Simulation summary

## Rb<sub>3</sub>BiSc<sub>2</sub>Se<sub>6</sub> (C2/m, #12)
r2SCAN+rVV10 results
mean Bader basin volume (Rb): 27.7 Å³
mean Bader basin volume (Bi): 23.4 Å³
mean Bader basin volume (Sc): 11.2 Å³
mean Bader basin volume (Se): 35.8 Å³

## CrZr<sub>3</sub>S<sub>6</sub> (R-3, #148)
r2SCAN results
mean Bader basin volume (Cr): 11.1 Å³
mean Bader basin volume (Zr): 12.8 Å³
mean Bader basin volume (S): 25.9 Å³

## Mg<sub>2</sub>NbPd<sub>8</sub> (C2/m, #12)
r2SCAN results
mean Bader basin volume (Mg): 5.5 Å³
mean Bader basin volume (Nb): 12.7 Å³
mean Bader basin volume (Pd): 18.1 Å³

## Na<sub>2</sub>SiH<sub>6</sub> (Fm-3m, #225)
r2SCAN results
mean Bader basin volume (Na): 8.9 Å³
mean Bader basin volume (Si): 4.3 Å³
mean Bader basin volume (H): 11.0 Å³

## TaRuSi (P-62m, #189)
r2SCAN results
mean Bader basin volume (Ta): 13.6 Å³
mean Bader basin volume (Ru): 16.7 Å³
mean Bader basin volume (Si): 13.4 Å³

## Hf<sub>3</sub>Se (I-4, #82)
r2SCAN results
mean Bader basin volume (Hf): 19.1 Å³
mean Bader basin volume (Se): 22.6 Å³

## Ba<sub>3</sub>LaB<sub>24</sub> (P4/mmm, #123)
r2SCAN results
mean Bader basin volume (Ba): 21.7 Å³
mean Bader basin volume (La): 20.2 Å³
mean Bader basin volume (B): 9.1 Å³

## ScZrPd<sub>2</sub> (Fm-3m, #225)
r2SCAN results
mean Bader basin volume (Sc): 10.8 Å³
mean Bader basin volume (Zr): 14.6 Å³
mean Bader basin volume (Pd): 23.8 Å³

## Ta<sub>3</sub>Mo<sub>2</sub>Ir (P4/mmm, #123)
r2SCAN results
mean Bader basin volume (Ta): 14.5 Å³
mean Bader basin volume (Mo): 17.4 Å³
mean Bader basin volume (Ir): 20.6 Å³

## RbInHfF<sub>6</sub> (P-31c, #163)
r2SCAN results
mean Bader basin volume (Rb): 26.7 Å³
mean Bader basin volume (In): 30.6 Å³
mean Bader basin volume (Hf): 9.8 Å³
mean Bader basin volume (F): 16.2 Å³

## Sr2CuAu2 (Immm)
r2SCAN results
mean Bader basin volume (Sr): 20.4 Å³
mean Bader basin volume (Cu): 21.7 Å³
mean Bader basin volume (Au): 32.2 Å³

## L21 Co<sub>2</sub>ZrGa
r2SCAN results
mean Bader basin volume (Co): 14.3 Å³
mean Bader basin volume (Zr): 12.8 Å³
mean Bader basin volume (Ga): 14.4 Å³

## Mg2AgGe (P4/mmm)
r2SCAN results
mean Bader basin volume (Mg): 6.3 Å³
mean Bader basin volume (Ag): 30.1 Å³
mean Bader basin volume (Ge): 31.2 Å³

## CsHP<sub>2</sub>O<sub>6</sub> (P-1, #2)
r2SCAN results
mean Bader basin volume (Cs): 37.6 Å³
mean Bader basin volume (H): 1.2 Å³
mean Bader basin volume (P): 3.0 Å³
mean Bader basin volume (O): 18.0 Å³

## YMg<sub>11</sub>Pd (C2/m, #12)
r2SCAN results
mean Bader basin volume (Y): 22.3 Å³
mean Bader basin volume (Mg): 14.1 Å³
mean Bader basin volume (Pd): 71.7 Å³

## LaAgIn (Imm2, #44)
r2SCAN results
mean Bader basin volume (La): 24.6 Å³
mean Bader basin volume (Ag): 26.6 Å³
mean Bader basin volume (In): 28.2 Å³

## Y3PtGe3 (C2/m)
r2SCAN results
mean Bader basin volume (Y): 16.3 Å³
mean Bader basin volume (Pt): 25.4 Å³
mean Bader basin volume (Ge): 25.2 Å³

## Nb2V2W (Cmcm)
r2SCAN results
mean Bader basin volume (Nb): 16.0 Å³
mean Bader basin volume (V): 13.1 Å³
mean Bader basin volume (W): 20.5 Å³

## SrIn7 (Fm-3m)
r2SCAN results
mean Bader basin volume (Sr): 19.2 Å³
mean Bader basin volume (In): 28.6 Å³

## IrPSe (Pmn21)
r2SCAN results
mean Bader basin volume (Ir): 17.3 Å³
mean Bader basin volume (P): 14.9 Å³
mean Bader basin volume (Se): 19.0 Å³

## BaZnSe<sub>2</sub> (Pmc2<sub>1</sub>, #26)
r2SCAN+rVV10 results
mean Bader basin volume (Ba): 27.1 Å³
mean Bader basin volume (Zn): 16.3 Å³
mean Bader basin volume (Se): 35.8 Å³

## NaTlCaBr<sub>6</sub> (P-31c, #163)
r2SCAN+rVV10 results
mean Bader basin volume (Na): 9.9 Å³
mean Bader basin volume (Tl): 19.4 Å³
mean Bader basin volume (Ca): 13.6 Å³
mean Bader basin volume (Br): 39.7 Å³

## Sr2ScNi9 (R-3m)
r2SCAN results
mean Bader basin volume (Sr): 16.0 Å³
mean Bader basin volume (Sc): 11.4 Å³
mean Bader basin volume (Ni): 14.5 Å³

## GdFe5P3 (Pnma)
r2SCAN results
mean Bader basin volume (Gd): 15.4 Å³
mean Bader basin volume (Fe): 11.1 Å³
mean Bader basin volume (P): 16.8 Å³